Relaxed structures from a DFT study of these cases:
- dicarbonyl(methylcyclopentadienyl)(nitrosyl)molybdenum adsorbed on a full inhibitor layer of bis(dimethylamino)dimethylsilane (bound by SiMe2(NMe2)2 + H* → SiC4H12N* + C2H7N; 2.1 per nm²) on amorphous SiO2 with 4.1 OH per nm²
- the reaction O-H* + Mo(MeCp)(CO)2(NO) → O-Mo(CO)2(NO)* + MeCpH (Mo(MeCp)(CO)2(NO) = dicarbonyl(methylcyclopentadienyl)(nitrosyl)molybdenum) at a full inhibitor layer of bis(dimethylamino)dimethylsilane (bound by SiMe2(NMe2)2 + H* → SiC4H12N* + C2H7N; 2.1 per nm²) on amorphous SiO2 with 4.1 OH per nm²
- the reaction [C4H12NSi]* + Mo(MeCp)(CO)2(NO) → [C4H12NSi]Mo(MeCp)(CO)(NO)* + CO (Mo(MeCp)(CO)2(NO) = dicarbonyl(methylcyclopentadienyl)(nitrosyl)molybdenum) at a full inhibitor layer of bis(dimethylamino)dimethylsilane (bound by SiMe2(NMe2)2 + H* → SiC4H12N* + C2H7N; 2.1 per nm²) on amorphous SiO2 with 4.1 OH per nm²
- the reaction Mo(MeCp)(CO)2(NO) → Mo(MeCp)(CO)(NO)* + CO (Mo(MeCp)(CO)2(NO) = dicarbonyl(methylcyclopentadienyl)(nitrosyl)molybdenum) at a full inhibitor layer of bis(dimethylamino)dimethylsilane (bound by SiMe2(NMe2)2 + H* → SiC4H12N* + C2H7N; 2.1 per nm²) on amorphous SiO2 with 4.1 OH per nm²
- dicarbonyl(methylcyclopentadienyl)(nitrosyl)molybdenum adsorbed on a full inhibitor layer of bis(dimethylamino)dimethylsilane (bound by SiMe2(NMe2)2 + H* → SiC4H12N* + C2H7N; 2.1 per nm²), less one molecule per cell, on amorphous SiO2 with 4.1 OH per nm²
- the reaction O-H* + Mo(MeCp)(CO)2(NO) → O-Mo(CO)2(NO)* + MeCpH (Mo(MeCp)(CO)2(NO) = dicarbonyl(methylcyclopentadienyl)(nitrosyl)molybdenum) at a full inhibitor layer of bis(dimethylamino)dimethylsilane (bound by SiMe2(NMe2)2 + H* → SiC4H12N* + C2H7N; 2.1 per nm²), less one molecule per cell, on amorphous SiO2 with 4.1 OH per nm²
- the reaction Mo(MeCp)(CO)2(NO) → Mo(MeCp)(CO)(NO)* + CO (Mo(MeCp)(CO)2(NO) = dicarbonyl(methylcyclopentadienyl)(nitrosyl)molybdenum) at a full inhibitor layer of bis(dimethylamino)dimethylsilane (bound by SiMe2(NMe2)2 + H* → SiC4H12N* + C2H7N; 2.1 per nm²), less one molecule per cell, on amorphous SiO2 with 4.1 OH per nm²
- the reaction [C4H12NSi]* + Mo(MeCp)(CO)2(NO) → [C4H12NSi]Mo(MeCp)(CO)(NO)* + CO (Mo(MeCp)(CO)2(NO) = dicarbonyl(methylcyclopentadienyl)(nitrosyl)molybdenum) at a full inhibitor layer of bis(dimethylamino)dimethylsilane (bound by SiMe2(NMe2)2 + H* → SiC4H12N* + C2H7N; 2.1 per nm²), less one molecule per cell, on amorphous SiO2 with 4.1 OH per nm²

They can include metastable forms and reference structures, such as a clean host or a free molecule. Learned potentials proposed many of the starting structures, and made any amorphous part.

A slab (C8H34N2O60Si31), relaxed in r2SCAN+rVV10 with the first 34 atoms held:
135
Lattice="12.0481 0 0 -0.1842 12.0409 0 0 0 27.5" pbc="T T F"
H 6.495 8.504 6
H 1.397 2.37 6.221
H 5.891 4.253 6.189
H 11.44 11.547 6.235
O 0.269 11.591 6.618
O 0.771 2.226 6.933
O 8.161 3.645 7.092
H 10.633 4.226 7.212
Si 6.606 3.958 7.436
Si 6.571 8.685 7.449
Si 0.771 0.764 7.654
O 7.192 10.182 7.743
H 2.94 4.14 7.884
Si 9.444 3.98 8.027
O 5.941 2.668 8.148
O 7.549 7.546 8.092
O 5.076 8.57 8.086
O 2.237 0.405 8.21
O 6.488 5.182 8.481
O 9.145 0.083 8.704
O 11.695 0.874 8.784
O 9.067 5.368 8.81
O 3.884 10.753 8.875
O 9.703 2.679 8.951
Si 7.654 6.183 8.968
Si 7.948 10.878 9
Si 3.326 0.06 9.347
Si 10.2 1.178 9.301
Si 4.285 9.267 9.312
O 8.806 9.659 9.647
O 2.968 8.441 9.835
O 6.863 11.426 10.101
O 5.329 9.28 10.562
O 2.308 11.819 10.685
Si 3.023 4.295 9.33
O 3.016 5.889 9.471
O 4.472 1.163 9.662
Si 5.367 2.512 9.663
O 4.392 3.746 9.992
O 1.815 3.582 10.146
O 7.315 6.456 10.522
Si 2.85 7.024 10.578
O 6.557 2.618 10.775
O 10.341 1.078 10.899
Si 9.188 9.484 11.222
O 1.403 6.797 11.279
O 11.739 3.261 11.531
O 10.658 10.035 11.523
O 4.129 7.036 11.588
Si 1.308 3.308 11.662
O 9.011 7.97 11.733
Si 7.089 11.488 11.708
O 9.061 3.16 11.835
Si 10.485 2.326 11.917
Si 4.968 8.402 11.92
O 7.971 0.852 12.036
Si 7.6 2.415 11.997
Si 7.665 7.092 11.962
Si 2.003 0.281 12.141
O 8.143 10.344 12.108
O 1.962 1.918 12.22
O 0.317 11.812 12.366
O 6.406 7.97 12.516
O 1.7 4.577 12.626
Si 1.167 6.122 12.741
O 5.845 11.357 12.73
Si 11.403 10.617 12.837
O 3.989 9.261 12.87
O 7.973 5.973 13.063
O 11.708 6.12 13.347
O 2.745 11.611 13.267
O 10.763 1.819 13.404
O 0.221 9.357 13.367
O 7.06 2.775 13.476
H 9.302 3.865 13.574
O 1.934 7.178 13.727
O 10.349 11.262 13.908
Si 3.367 10.279 13.969
Si 1.137 8.47 14.369
H 7.974 10.365 14.412
Si 5.947 11.322 14.389
Si 10.311 0.738 14.531
O 9.3 4.221 14.473
Si 8.582 5.675 14.532
O 8.752 1.074 14.822
Si 7.36 1.921 14.864
Si 11.312 6.457 14.917
O 9.725 6.764 14.947
O 2.279 9.488 14.888
O 7.133 10.34 14.88
O 4.558 10.724 14.949
O 6.219 0.78 14.954
H 1.48 2.818 15.071
H 5.448 7.966 15.15
H 4.584 6.429 15.194
H 2.525 4.217 15.331
O 0.096 7.784 15.411
O 7.441 5.632 15.657
O 11.231 0.852 15.829
C 1.907 3.47 15.837
C 5.074 7.183 15.815
O 11.688 5.225 15.861
H 7.292 3.818 16.041
O 7.195 2.859 16.153
H 11.322 1.732 16.304
H 2.574 2.865 16.456
H 4.326 7.639 16.466
H 7.87 8.537 16.655
Si 0.563 4.276 16.824
Si 6.517 6.503 16.76
H 9.742 4.025 17.026
H 4.119 5.043 17.15
N 11.545 3.019 17.425
C 7.62 7.825 17.445
H 5.036 3.584 17.567
C 10.184 3.408 17.806
H 1.823 6.15 17.822
H 8.559 7.428 17.837
H 9.562 2.515 17.914
C 4.809 4.613 17.875
N 6.007 5.423 17.981
H 1.112 1.879 18.171
C 1.201 5.339 18.209
H 7.121 8.378 18.243
C 0.101 2.172 18.461
H 11.562 1.257 18.576
H 7.251 3.879 18.73
H 10.161 3.957 18.758
H 4.294 4.572 18.843
H 0.371 5.795 18.756
H 1.802 4.77 18.92
C 6.935 4.904 18.969
H 7.826 5.531 19.029
H 0.146 2.678 19.434
H 6.471 4.888 19.963

A slab (C8H34N2O60Si31), relaxed in r2SCAN+rVV10 with the first 34 atoms held:
135
Lattice="12.0481 0 0 -0.1842 12.0409 0 0 0 27.5" pbc="T T F"
H 6.495 8.504 6
H 1.397 2.37 6.221
H 5.891 4.253 6.189
H 11.44 11.547 6.235
O 0.269 11.591 6.618
O 0.771 2.226 6.933
O 8.161 3.645 7.092
H 10.633 4.226 7.212
Si 6.606 3.958 7.436
Si 6.571 8.685 7.449
Si 0.771 0.764 7.654
O 7.192 10.182 7.743
H 2.94 4.14 7.884
Si 9.444 3.98 8.027
O 5.941 2.668 8.148
O 7.549 7.546 8.092
O 5.076 8.57 8.086
O 2.237 0.405 8.21
O 6.488 5.182 8.481
O 9.145 0.083 8.704
O 11.695 0.874 8.784
O 9.067 5.368 8.81
O 3.884 10.753 8.875
O 9.703 2.679 8.951
Si 7.654 6.183 8.968
Si 7.948 10.878 9
Si 3.326 0.06 9.347
Si 10.2 1.178 9.301
Si 4.285 9.267 9.312
O 8.806 9.659 9.647
O 2.968 8.441 9.835
O 6.863 11.426 10.101
O 5.329 9.28 10.562
O 2.308 11.819 10.685
Si 3.022 4.295 9.33
O 3.016 5.889 9.471
O 4.473 1.163 9.661
Si 5.367 2.512 9.664
O 4.392 3.746 9.992
O 1.814 3.582 10.144
O 7.315 6.456 10.523
Si 2.85 7.024 10.578
O 6.557 2.618 10.776
O 10.342 1.078 10.899
Si 9.188 9.484 11.222
O 1.402 6.798 11.278
O 11.739 3.261 11.53
O 10.657 10.035 11.523
O 4.129 7.036 11.589
Si 1.308 3.308 11.661
O 9.01 7.969 11.732
Si 7.089 11.489 11.708
O 9.061 3.161 11.835
Si 10.485 2.326 11.917
Si 4.968 8.403 11.92
O 7.972 0.852 12.036
Si 7.6 2.415 11.998
Si 7.665 7.091 11.962
Si 2.004 0.281 12.141
O 8.142 10.343 12.109
O 1.962 1.919 12.219
O 0.318 11.811 12.364
O 6.406 7.97 12.516
O 1.701 4.578 12.624
Si 1.167 6.122 12.74
O 5.844 11.358 12.729
Si 11.403 10.617 12.836
O 3.99 9.262 12.87
O 7.973 5.973 13.064
O 11.708 6.12 13.347
O 2.746 11.612 13.267
O 10.764 1.819 13.403
O 0.221 9.357 13.365
O 7.06 2.773 13.477
H 9.302 3.865 13.579
O 1.934 7.179 13.725
O 10.349 11.264 13.906
Si 3.368 10.28 13.969
Si 1.138 8.471 14.368
H 7.962 10.341 14.376
Si 5.948 11.321 14.388
Si 10.313 0.739 14.53
O 9.297 4.222 14.477
Si 8.581 5.676 14.534
O 8.755 1.078 14.824
Si 7.361 1.922 14.865
Si 11.312 6.458 14.916
O 9.725 6.766 14.945
O 2.279 9.488 14.887
O 7.137 10.34 14.873
O 4.559 10.725 14.948
O 6.222 0.778 14.955
H 1.5 2.842 15.063
H 4.574 6.422 15.221
H 5.439 7.957 15.153
H 2.539 4.242 15.337
O 0.096 7.785 15.41
O 7.439 5.636 15.658
O 11.237 0.851 15.826
C 1.922 3.49 15.835
C 5.072 7.181 15.829
O 11.688 5.226 15.861
H 7.291 3.819 16.043
O 7.193 2.86 16.155
H 11.335 1.731 16.3
H 2.588 2.883 16.452
H 4.331 7.645 16.484
H 7.863 8.549 16.654
Si 0.571 4.284 16.822
Si 6.521 6.506 16.767
H 9.752 4.011 17.03
H 4.125 5.047 17.179
N 11.563 3.017 17.422
C 7.626 7.832 17.443
H 5.047 3.589 17.591
C 10.201 3.394 17.806
H 1.811 6.171 17.822
H 8.57 7.44 17.825
H 9.585 2.497 17.912
C 4.821 4.618 17.899
N 6.019 5.429 17.995
H 1.139 1.886 18.158
C 1.201 5.35 18.208
H 7.131 8.379 18.249
C 0.127 2.169 18.451
H 11.596 1.249 18.562
H 7.271 3.889 18.74
H 10.175 3.939 18.761
H 0.369 5.794 18.759
H 4.314 4.578 18.871
H 1.813 4.788 18.915
C 6.954 4.914 18.978
H 7.844 5.543 19.031
H 0.17 2.67 19.428
H 6.496 4.9 19.975

A slab (C16H41MoN3O63Si31), relaxed in r2SCAN+rVV10 with the first 34 atoms held:
155
Lattice="12.0481 0 0 -0.1842 12.0409 0 0 0 35" pbc="T T F"
H 6.495 8.504 6
H 1.397 2.37 6.221
H 5.891 4.253 6.189
H 11.44 11.547 6.236
O 0.269 11.591 6.618
O 0.771 2.226 6.933
O 8.161 3.645 7.092
H 10.633 4.226 7.212
Si 6.606 3.958 7.436
Si 6.571 8.685 7.449
Si 0.771 0.764 7.654
O 7.192 10.182 7.743
H 2.94 4.14 7.884
Si 9.444 3.98 8.027
O 5.941 2.668 8.147
O 7.549 7.546 8.092
O 5.076 8.57 8.086
O 2.237 0.405 8.21
O 6.488 5.182 8.481
O 9.145 0.083 8.704
O 11.695 0.874 8.784
O 9.067 5.368 8.81
O 3.884 10.753 8.875
O 9.703 2.679 8.951
Si 7.654 6.183 8.968
Si 7.948 10.878 9.001
Si 3.326 0.06 9.346
Si 10.2 1.178 9.301
Si 4.285 9.267 9.312
O 8.806 9.659 9.647
O 2.968 8.441 9.835
O 6.863 11.426 10.101
O 5.329 9.28 10.562
O 2.308 11.819 10.685
Si 3.01 4.29 9.329
O 2.989 5.882 9.49
O 4.476 1.163 9.663
Si 5.365 2.517 9.665
O 4.381 3.745 9.991
O 1.797 3.554 10.116
O 7.315 6.453 10.523
Si 2.836 7.03 10.586
O 6.553 2.638 10.781
O 10.345 1.081 10.899
Si 9.176 9.477 11.226
O 1.386 6.829 11.289
O 10.652 10.018 11.517
Si 1.314 3.304 11.645
O 11.742 3.258 11.557
O 4.116 7.044 11.595
O 8.994 7.968 11.746
Si 7.094 11.508 11.701
O 9.071 3.169 11.845
Si 10.485 2.321 11.928
Si 4.965 8.403 11.924
O 7.975 0.871 12.015
Si 7.604 2.436 11.999
Si 7.658 7.072 11.973
Si 1.993 0.282 12.135
O 8.135 10.353 12.113
O 1.969 1.917 12.203
O 0.306 11.81 12.346
O 6.401 7.962 12.52
O 1.735 4.591 12.568
Si 1.173 6.118 12.739
O 5.835 11.403 12.712
Si 11.414 10.597 12.821
O 4.006 9.278 12.882
O 7.961 5.942 13.065
O 0.249 9.346 13.339
O 2.722 11.609 13.268
O 10.758 1.795 13.414
O 11.722 6.068 13.363
O 7.068 2.785 13.483
H 9.314 3.888 13.664
O 1.937 7.166 13.735
O 10.364 11.228 13.901
Si 3.347 10.283 13.974
H 7.914 10.358 14.338
Si 1.135 8.457 14.368
Si 5.912 11.365 14.359
Si 10.302 0.693 14.523
H 0.572 2.708 14.599
O 9.171 4.187 14.572
Si 8.51 5.678 14.574
O 8.726 1.007 14.747
H 2.09 3.595 14.753
O 6.176 0.841 14.931
Si 7.424 1.966 14.874
Si 11.29 6.439 14.918
O 9.706 6.743 14.912
O 2.277 9.475 14.894
O 7.111 10.413 14.87
O 4.532 10.781 14.941
O 4.275 4.303 15.128
H 5.513 8.179 15.094
C 1.333 3.047 15.304
O 0.071 7.779 15.39
H 4.488 6.803 15.522
H 1.792 2.152 15.732
C 4.601 3.386 15.727
O 7.355 5.803 15.663
O 11.141 0.802 15.871
O 11.635 5.235 15.908
C 5.152 7.57 15.926
O 7.215 2.697 16.26
H 11.202 1.674 16.374
H 8.145 8.761 16.502
Si 0.515 4.073 16.6
H 4.566 8.225 16.573
Si 6.625 6.806 16.752
Mo 5.361 1.932 16.885
O 2.853 0.335 17.047
N 3.821 1.006 17.035
H 7.557 0.103 17.077
H 9.689 4.036 17.072
H 2.398 5.545 17.167
C 7.886 8.064 17.301
H 5.631 10.108 17.297
N 11.468 2.991 17.447
H 8.806 7.569 17.623
C 1.696 4.935 17.744
C 6.76 0.044 17.807
C 10.161 3.479 17.878
H 7.701 4.451 18.002
C 5.722 10.919 18.005
H 1.024 1.801 18.131
H 9.511 2.63 18.111
N 6.129 5.826 18.095
H 7.51 8.653 18.142
H 2.285 4.243 18.347
H 1.158 5.601 18.423
C 0.063 2.18 18.485
C 4.774 2.926 18.455
H 4.44 6.981 18.57
H 11.485 1.314 18.716
C 7.196 5.071 18.742
C 6.568 0.926 18.848
H 10.226 4.118 18.771
H 7.226 1.749 19.092
C 5.279 6.495 19.07
H 3.849 9.273 19.065
H 7.937 5.714 19.245
C 5.046 11.038 19.166
H 0.227 2.748 19.41
O 4.354 3.392 19.424
H 6.773 4.412 19.507
H 5.814 7.256 19.663
C 4.009 10.131 19.717
C 5.644 0.274 19.843
H 4.865 5.764 19.769
H 3.054 10.654 19.825
H 4.799 0.886 20.17
H 4.282 9.763 20.711
H 6.216 0.047 20.754

A slab (C10H33MoN3O63Si31), relaxed in r2SCAN+rVV10 with the first 34 atoms held:
141
Lattice="12.0481 0 0 -0.1842 12.0409 0 0 0 35" pbc="T T F"
H 6.495 8.504 6
H 1.397 2.37 6.221
H 5.891 4.253 6.189
H 11.44 11.547 6.236
O 0.269 11.591 6.618
O 0.771 2.226 6.933
O 8.161 3.645 7.092
H 10.633 4.226 7.212
Si 6.606 3.958 7.436
Si 6.571 8.685 7.449
Si 0.771 0.764 7.654
O 7.192 10.182 7.743
H 2.94 4.14 7.884
Si 9.444 3.98 8.027
O 5.941 2.668 8.147
O 7.549 7.546 8.092
O 5.076 8.57 8.086
O 2.237 0.405 8.21
O 6.488 5.182 8.481
O 9.145 0.083 8.704
O 11.695 0.874 8.784
O 9.067 5.368 8.81
O 3.884 10.753 8.875
O 9.703 2.679 8.951
Si 7.654 6.183 8.968
Si 7.948 10.878 9.001
Si 3.326 0.06 9.346
Si 10.2 1.178 9.301
Si 4.285 9.267 9.312
O 8.806 9.659 9.647
O 2.968 8.441 9.835
O 6.863 11.426 10.101
O 5.329 9.28 10.562
O 2.308 11.819 10.685
Si 3.01 4.29 9.33
O 2.982 5.881 9.499
O 4.475 1.163 9.663
Si 5.364 2.517 9.664
O 4.383 3.747 9.99
O 1.8 3.545 10.112
O 7.316 6.451 10.524
Si 2.83 7.032 10.591
O 6.557 2.635 10.775
O 10.354 1.085 10.898
Si 9.176 9.476 11.226
O 1.382 6.834 11.3
O 10.651 10.02 11.518
Si 1.322 3.305 11.644
O 11.749 3.266 11.562
O 4.112 7.049 11.6
O 8.996 7.966 11.744
Si 7.1 11.511 11.7
O 9.076 3.175 11.835
Si 10.49 2.327 11.924
Si 4.968 8.404 11.926
O 7.991 0.872 12.007
Si 7.614 2.435 11.986
Si 7.661 7.069 11.974
Si 1.996 0.282 12.136
O 8.132 10.349 12.112
O 1.972 1.917 12.205
O 0.309 11.809 12.351
O 6.404 7.96 12.518
O 1.757 4.594 12.558
O 5.844 11.426 12.72
Si 1.185 6.115 12.751
Si 11.413 10.598 12.822
O 4.022 9.287 12.89
O 7.964 5.94 13.065
O 0.243 9.346 13.346
O 2.73 11.612 13.266
O 10.753 1.802 13.412
O 11.744 6.036 13.398
O 7.068 2.775 13.469
H 9.349 3.901 13.708
O 1.944 7.175 13.738
O 10.358 11.234 13.896
Si 3.353 10.289 13.978
Si 1.138 8.461 14.373
H 7.934 10.388 14.361
Si 5.918 11.37 14.365
Si 10.315 0.698 14.526
H 0.47 2.819 14.563
O 9.13 4.184 14.605
Si 8.5 5.693 14.584
H 2.035 3.615 14.741
O 8.74 1.024 14.765
Si 7.443 1.975 14.86
Si 11.294 6.439 14.942
O 9.711 6.746 14.899
O 2.279 9.484 14.893
O 7.122 10.433 14.877
O 4.534 10.799 14.947
O 6.183 0.85 14.955
H 5.553 8.156 15.05
C 1.257 3.08 15.273
O 0.078 7.781 15.397
O 3.983 4.609 15.503
H 1.667 2.139 15.646
O 7.345 5.847 15.666
H 4.398 7.023 15.764
O 11.163 0.804 15.864
C 4.39 3.634 15.961
O 11.606 5.257 15.97
C 5.21 7.716 15.989
O 7.159 2.719 16.236
H 11.205 1.672 16.388
H 8.273 8.735 16.487
Si 0.481 4.066 16.625
H 4.82 8.532 16.6
Mo 5.271 2.075 16.67
O 2.811 0.394 16.833
N 3.745 1.104 16.809
Si 6.656 6.869 16.774
H 9.645 3.979 17.074
H 2.261 5.623 17.293
C 7.959 8.088 17.308
N 11.438 2.957 17.448
H 8.848 7.582 17.693
C 1.656 4.876 17.812
C 10.13 3.442 17.886
H 1.006 1.784 18.136
H 9.492 2.593 18.149
H 7.755 4.56 18.059
N 6.138 5.885 18.101
H 7.571 8.733 18.102
H 2.34 4.168 18.282
C 4.866 2.815 18.436
C 0.043 2.157 18.491
H 4.411 7.013 18.506
H 1.105 5.387 18.606
H 11.473 1.287 18.727
H 10.2 4.101 18.763
C 7.194 5.148 18.784
C 5.205 6.491 19.04
H 7.89 5.803 19.333
H 0.205 2.731 19.412
O 4.553 3.176 19.484
H 6.761 4.459 19.513
H 4.74 5.716 19.657
H 5.689 7.208 19.723

A slab (C16H41MoN3O63Si31), relaxed in r2SCAN+rVV10 with the first 34 atoms held:
155
Lattice="12.0481 0 0 -0.1842 12.0409 0 0 0 35" pbc="T T F"
H 6.495 8.504 6
H 1.397 2.37 6.221
H 5.891 4.253 6.189
H 11.44 11.547 6.236
O 0.269 11.591 6.618
O 0.771 2.226 6.933
O 8.161 3.645 7.092
H 10.633 4.226 7.212
Si 6.606 3.958 7.436
Si 6.571 8.685 7.449
Si 0.771 0.764 7.654
O 7.192 10.182 7.743
H 2.94 4.14 7.884
Si 9.444 3.98 8.027
O 5.941 2.668 8.147
O 7.549 7.546 8.092
O 5.076 8.57 8.086
O 2.237 0.405 8.21
O 6.488 5.182 8.481
O 9.145 0.083 8.704
O 11.695 0.874 8.784
O 9.067 5.368 8.81
O 3.884 10.753 8.875
O 9.703 2.679 8.951
Si 7.654 6.183 8.968
Si 7.948 10.878 9.001
Si 3.326 0.06 9.346
Si 10.2 1.178 9.301
Si 4.285 9.267 9.312
O 8.806 9.659 9.647
O 2.968 8.441 9.835
O 6.863 11.426 10.101
O 5.329 9.28 10.562
O 2.308 11.819 10.685
Si 3.018 4.295 9.331
O 3.002 5.889 9.482
O 4.473 1.164 9.663
Si 5.367 2.515 9.663
O 4.39 3.749 9.989
O 1.813 3.573 10.141
O 7.326 6.457 10.522
Si 2.847 7.026 10.587
O 6.564 2.633 10.765
O 10.346 1.076 10.9
Si 9.193 9.494 11.225
O 1.409 6.799 11.311
O 10.656 10.064 11.534
O 11.757 3.251 11.55
O 4.136 7.04 11.588
Si 1.328 3.303 11.665
O 9.029 7.975 11.73
Si 7.077 11.492 11.71
O 9.074 3.158 11.828
Si 10.495 2.32 11.925
Si 4.991 8.394 11.917
O 7.946 0.861 12.035
Si 7.602 2.431 11.993
Si 7.688 7.089 11.958
Si 2.027 0.283 12.146
O 8.139 10.351 12.107
O 1.994 1.917 12.216
O 0.346 11.817 12.409
O 6.434 7.978 12.498
O 1.741 4.573 12.619
O 5.832 11.346 12.737
Si 1.205 6.112 12.778
O 4.049 9.248 12.907
Si 11.404 10.633 12.854
O 7.964 5.965 13.06
O 2.812 11.595 13.23
O 10.765 1.811 13.412
O 11.772 6.068 13.441
O 0.225 9.362 13.363
O 7.063 2.82 13.462
H 9.349 3.895 13.554
O 1.966 7.201 13.736
O 10.351 11.272 13.927
Si 3.395 10.274 13.963
Si 1.15 8.486 14.363
H 7.975 10.373 14.35
Si 5.965 11.351 14.394
Si 10.274 0.75 14.542
O 9.362 4.254 14.451
Si 8.621 5.694 14.517
O 8.707 1.08 14.774
O 6.183 0.825 14.901
Si 7.339 1.958 14.85
O 9.725 6.85 14.85
H 5.755 7.968 14.874
O 2.297 9.505 14.878
O 7.154 10.369 14.855
Si 11.299 6.506 14.965
O 4.568 10.728 15.003
H 1.789 3.701 15.052
H 4.8 6.497 15.088
O 1.955 1.228 15.321
O 0.123 7.822 15.427
C 5.3 7.312 15.619
O 7.533 5.634 15.696
H 2.504 5.151 15.757
C 1.744 0.309 15.944
O 11.125 0.885 15.88
H 7.298 3.847 16.049
C 2.037 4.188 15.994
O 7.191 2.886 16.143
O 11.518 5.36 16.052
H 4.555 7.899 16.154
H 11.356 1.777 16.28
H 8.163 8.627 16.442
H 2.783 3.576 16.501
Si 6.67 6.681 16.696
Si 0.516 4.51 16.99
H 9.767 3.799 17.099
H 2.67 8.326 17.242
C 7.866 7.977 17.266
N 11.706 3.034 17.409
H 4.073 5.733 17.395
C 4.274 0.721 17.474
Mo 4.482 10.875 17.475
N 6.238 11.242 17.573
O 4.005 1.838 17.676
H 8.776 7.536 17.681
C 10.31 3.216 17.841
O 7.373 11.47 17.813
H 9.821 2.242 17.925
H 4.731 4.157 17.875
N 6.072 5.795 18.025
H 7.417 8.614 18.031
C 3.062 8.987 18.001
H 1.45 2.151 18.103
C 4.738 5.23 18.097
H 1.491 10.57 18.102
H 1.32 6.469 18.261
H -0.012 1.193 18.384
C 0.394 2.209 18.378
C 2.437 10.181 18.446
C 0.882 5.502 18.519
H 4.966 7.988 18.604
C 4.275 8.814 18.701
H 10.242 3.717 18.816
H 7.09 4.112 18.814
H 7.971 5.647 18.915
C 6.982 5.192 18.984
H 4.322 5.37 19.104
H -0.023 5.697 19.1
H 1.593 4.985 19.167
H 0.324 2.613 19.397
C 3.282 10.786 19.434
C 4.426 9.943 19.563
H 2.501 0.632 19.762
H 6.616 5.337 20.008
H 5.251 10.117 20.238
C 2.94 11.955 20.295
H 4.022 0.433 20.631
H 2.388 11.622 21.179

A slab (C15H41MoN3O62Si31), relaxed in r2SCAN+rVV10 with the first 34 atoms held:
153
Lattice="12.0481 0 0 -0.1842 12.0409 0 0 0 35" pbc="T T F"
H 6.495 8.504 6
H 1.397 2.37 6.221
H 5.891 4.253 6.189
H 11.44 11.547 6.236
O 0.269 11.591 6.618
O 0.771 2.226 6.933
O 8.161 3.645 7.092
H 10.633 4.226 7.212
Si 6.606 3.958 7.436
Si 6.571 8.685 7.449
Si 0.771 0.764 7.654
O 7.192 10.182 7.743
H 2.94 4.14 7.884
Si 9.444 3.98 8.027
O 5.941 2.668 8.147
O 7.549 7.546 8.092
O 5.076 8.57 8.086
O 2.237 0.405 8.21
O 6.488 5.182 8.481
O 9.145 0.083 8.704
O 11.695 0.874 8.784
O 9.067 5.368 8.81
O 3.884 10.753 8.875
O 9.703 2.679 8.951
Si 7.654 6.183 8.968
Si 7.948 10.878 9.001
Si 3.326 0.06 9.346
Si 10.2 1.178 9.301
Si 4.285 9.267 9.312
O 8.806 9.659 9.647
O 2.968 8.441 9.835
O 6.863 11.426 10.101
O 5.329 9.28 10.562
O 2.308 11.819 10.685
Si 3.02 4.293 9.331
O 3.002 5.886 9.487
O 4.473 1.163 9.662
Si 5.369 2.513 9.666
O 4.392 3.748 9.99
O 1.812 3.566 10.132
O 7.321 6.455 10.523
Si 2.844 7.028 10.588
O 6.557 2.619 10.78
O 10.344 1.074 10.898
Si 9.193 9.484 11.221
O 1.402 6.81 11.303
O 11.745 3.261 11.536
O 10.661 10.046 11.511
O 4.128 7.043 11.594
Si 1.316 3.308 11.655
O 9.023 7.968 11.73
Si 7.081 11.482 11.711
O 9.066 3.153 11.825
Si 10.49 2.321 11.918
Si 4.979 8.402 11.919
O 7.954 0.847 12.046
Si 7.602 2.416 12.004
Si 7.677 7.089 11.961
Si 2.018 0.288 12.144
O 8.142 10.34 12.106
O 1.971 1.921 12.216
O 0.343 11.799 12.388
O 6.422 7.98 12.5
O 1.733 4.58 12.602
O 5.837 11.33 12.74
Si 1.196 6.117 12.765
Si 11.404 10.614 12.833
O 4.015 9.27 12.88
O 7.963 5.971 13.068
O 0.215 9.339 13.347
O 2.793 11.636 13.261
O 10.77 1.806 13.398
O 11.761 6.077 13.42
O 7.082 2.789 13.485
H 9.331 3.881 13.554
O 1.963 7.194 13.733
O 10.344 11.253 13.896
Si 3.375 10.291 13.955
H 7.964 10.303 14.32
O 9.357 4.244 14.449
Si 1.142 8.478 14.356
Si 5.978 11.317 14.397
Si 10.321 0.729 14.532
Si 8.616 5.684 14.524
O 8.767 1.083 14.83
O 7.159 10.321 14.848
O 6.233 0.782 14.921
Si 7.376 1.929 14.874
O 9.732 6.82 14.885
H 5.74 8.001 14.877
O 2.273 9.52 14.865
H 1.502 3.149 14.975
H 4.812 6.5 14.971
Si 11.31 6.481 14.96
O 4.569 10.704 14.986
H 2.442 4.593 15.368
O 0.123 7.805 15.424
C 5.271 7.296 15.565
O 7.517 5.621 15.689
O 11.272 0.829 15.805
C 1.899 3.746 15.799
O 11.576 5.307 16.006
H 7.292 3.824 16.055
H 4.49 7.835 16.099
O 7.196 2.863 16.159
H 11.392 1.715 16.276
H 2.626 3.138 16.337
H 8.117 8.58 16.504
Si 6.606 6.643 16.672
Si 0.524 4.337 16.881
H 9.721 3.846 17.07
H 2.533 8.283 17.129
H 4.009 5.597 17.183
C 7.769 7.936 17.313
C 4.131 0.645 17.387
N 11.603 2.962 17.388
Mo 4.38 10.811 17.418
O 3.852 1.759 17.597
N 6.125 11.215 17.572
H 4.687 4.04 17.695
C 10.222 3.226 17.81
H 8.651 7.495 17.784
O 7.248 11.484 17.83
H 9.673 2.284 17.884
C 4.643 5.11 17.926
C 2.91 8.942 17.896
H 1.356 10.548 17.947
H 1.281 1.941 18.045
N 5.958 5.721 17.952
H 7.276 8.579 18.044
H 1.612 6.214 18.081
C 2.293 10.151 18.311
H 11.799 1.143 18.431
C 0.251 2.113 18.365
C 1.087 5.3 18.366
H 4.771 7.908 18.564
C 4.095 8.75 18.635
H 10.178 3.724 18.789
H 6.971 4.048 18.77
H 4.157 5.224 18.903
H 1.763 4.714 18.992
C 6.825 5.122 18.953
H 0.231 5.594 18.979
H 7.805 5.603 18.952
C 3.115 10.741 19.331
H 0.265 2.562 19.367
C 4.236 9.876 19.503
H 2.362 0.606 19.643
H 6.396 5.238 19.955
H 5.038 10.035 20.209
C 2.763 11.909 20.191
H 3.842 0.365 20.567
H 2.17 11.58 21.049
